DFT results

We ran HSE03 on SrMg6Zn4 in P-6m2 and found that its density of electronic states g(E) within roughly 0.4 eV on either side of the Fermi level is 0.345 states/eV per atom.
When Ca$_{4}$Ir$_{4}$LaY$_{3}$Zn$_{4}$ in C2, no. 5 is calculated with HSE06, the density of electronic states g(E) within roughly 0.4 eV on either side of the Fermi level is 0.511 states/eV per atom and the E$_{mix}$ (ref. CaLaIrZn and CaYIrZn, both Amm2) is 1.196 meV atom⁻¹.
We ran r²SCAN+SOC on a $\mathrm{V_{Te}}^{0}$ center (site 2 of 3) in Ag$_{3}$SiTe$_{4}$ in Pmn2$_{1}$, no. 31 (32-atom cell) and found that its density of electronic states g(E) within roughly 0.4 eV on either side of the Fermi level is 0.376 states/eV per atom.
When In$_{2}$N$_{3}$Sc in P3m1, no. 156 is calculated with AM05, the calculated minimum direct band gap is 0.826 eV.
We ran LDA on AlO$_{4}$Pt in Pmmm, no. 47 and found that its density of electronic states g(E) within roughly 0.4 eV on either side of the Fermi level is 0.511 states/eV per atom.
We ran r²SCAN+D3(BJ)-ATM on the (11-20) surface of K2Na2HgAs2 in R-3m (8.0 Å film) and found that its conduction band minimum below the vacuum level is 2.43 eV.
When a $\mathrm{Al_{i}}^{0}$ center in AlGaS$_{3}$ in R32, no. 155 (70-atom cell) is calculated with HSE06, the calculated largest energy gap near the Fermi level is 1.892 eV and the calculated ε(lowest unoccupied) − ε(highest occupied) is 0.000 eV.
We ran HSEsol+SOC on the Mo$_{5}$Ta$_{2}$(0001) surface in R-3m, no. 166 (6.4 Å film) and found that its work function Φ is 4.08 eV.
We ran HSE06 on Cd4Hg3S6Se in R3m and found that its calculated ε(lowest unoccupied) − ε(highest occupied) is 0.657 eV.
We ran PET-OMat-S (machine-learned potential) on a $\mathrm{V_{Te}}^{0}$ center (site 5 of 5) in a sheet of ordered Sb$_{2}$S$_{0.5}$Te$_{2.5}$ (20-atom cell, from the pure elements) and found that its formation energy E$_{f}$ is 1.20 eV.
When Sb2SnTeSe4 in P1 is calculated with SevenNet-l3i5+D3(BJ) (machine-learned potential), the volume per atom is 31.7 Å³ per atom.
When a $\mathrm{H_{i}}^{0}$ center in CsHSe in P-1, no. 2 (36-atom cell) is calculated with PBEsol, the net magnetic moment of the simulation cell (spin only) is 1 μ_B and the highest spin magnetic moment among all atomic sites is 0.249 μ_B.
We ran PBEsol on ordered Ge$_{0.5}$Sn$_{0.5}$O$_{2}$ in I4$_{1}$md, no. 109 and found that its volume per atom is 10.8 Å³ per atom.
When Al$_{8}$Ir$_{3}$Pt$_{2}$Rh$_{3}$ in Fmm2, no. 42 is calculated with PET-OMat-S (machine-learned potential), the compression modulus is 200 GPa.
When a $\mathrm{Pd_{Pt}}$ center (next to 5 Al and 7 Pt) in Al$_{3}$Pt$_{5}$ in Pbam, no. 55 (1 in 20) is calculated with r²SCAN, the lattice constant a is 5.423 angstrom, the unit cell dimension b is 10.77 angstrom, the unit-cell parameter c is 3.974 angstrom, the average bond length at the dopant site (12 nearest neighbors) is 2.761 angstrom and the change in average atomic volume is -0.129 %.
We ran r²SCAN on Zr substituting for Nb (site 3 of 3) in Nb3WV2C6 in Pm (1 in 6) and found that its density of electronic states g(E) within roughly 0.4 eV on either side of the Fermi level is 0.409 states/eV per atom.
When the AlGa$_{2}$Rh$_{4}$Y(10-10) surface in R-3m, no. 166 (3.7 Å film) is calculated with PBEsol, the specific surface energy is 1.93 J m⁻².
When the RuSeSn(001) surface in P2$_{1}$/c, no. 14 (8.8 Å film) is calculated with r²SCAN, the density of electronic states g(E) within roughly 0.2 eV on either side of the Fermi level is 0.504 states/eV per atom.
When Ag$_{6}$CdMg$_{5}$ in C2/m, no. 12 is calculated with LDA (remark: doubtful), the density of electronic states g(E) within roughly 0.4 eV on either side of the Fermi level is 0.258 states/eV per atom.
We ran r²SCAN on a $\mathrm{As_{Te}}$ center (site 1 of 2) in PtS$_{3}$SnTe in Cm, no. 8 (1 in 4) and found that its density of electronic states g(E) within roughly 0.4 eV on either side of the Fermi level is 0.179 states/eV per atom.
When the (11-20) surface of AlGaN2 in P3m1 (7.9 Å film) is calculated with HSE06@PBE, the E$_{vac}$ − E$_{VBM}$ is 6.53 eV.
We ran TASK on BiSbSc$_{2}$Te$_{6}$ in Cm, no. 8 and found that its hole effective mass (harmonic mean over directions) is 0.412 mₑ.
We ran BEEF-vdW on AuO$_{3}$Ra$_{2}$ in Immm, no. 71 and found that its calculated band gap E$_{g}$ is 0.00 eV.
When Ag$_{2}$ClF$_{2}$ in Fddd, no. 70 is calculated with SevenNet-l3i5 (machine-learned potential), the lowest optical-branch frequency at the BZ center (negative for an imaginary mode) is -45.96 cm-1.
We ran LDA on a (100)-oriented film of ordered Cs$_{0.6}$Rb$_{0.4}$I (about 8 Å thick ({211} on the underlying cubic axes), with K for the outermost Cs) and found that its conduction band minimum below the vacuum level is 2.56 eV.
When a $\mathrm{V_{La}}^{0}$ center in BaLa$_{2}$O$_{6}$Ru in R-3, no. 148 (40-atom cell) is calculated with vdW-DF2, the net magnetic moment of the simulation cell (spin only) is 11 μ_B and the highest spin magnetic moment among all atomic sites is 1.901 μ_B.
When ordered Hf$_{0.5}$Zr$_{0.5}$SeTe in Cm, no. 8 is calculated with r²SCAN+D3(BJ), the lattice constant a is 6.704 angstrom, the unit cell dimension b is 3.876 angstrom, the unit-cell parameter c is 12.98 angstrom, the theoretical density is 6.726 g/cm3, the average nearest-neighbor distance ⟨d$_{NN}$⟩ is 2.746 angstrom and the average distance between Te and its 3 nearest neighbours is 2.895 angstrom.
We ran MACE-MPA-0 (machine-learned potential) on the Al$_{4}$CoNi$_{2}$(001) surface in C2/m, no. 12 (12.4 Å film) and found that its specific surface energy is 2.02 J m⁻².
We ran r²SCAN on a sheet of BiScTe3 in R3m (1 layer) (remark: doubtful) and found that its E$_{vac}$ − E$_{VBM}$ is 5.43 eV.
We ran r²SCAN on LaYMo2O8 in I-4m2 and found that its density of electronic states g(E) within roughly 0.4 eV on either side of the Fermi level is 0.304 states/eV per atom, its near-E$_{F}$ spin polarization is 95.19 % and its highest spin magnetic moment among all atomic sites is 0.528 μ_B.
When a (010)-oriented surface of ZnWO$_{4}$ (zinc tungstate) in P2$_{1}$/c, no. 14 (11.7 Å film) is calculated with GAM, the calculated minimum direct band gap is 2.597 eV.
When the (100) surface of Pt7Ag5 in P2/m (17.8 Å film) is calculated with PBEsol, the density of electronic states g(E) within roughly 0.2 eV on either side of the Fermi level is 0.935 states/eV per atom.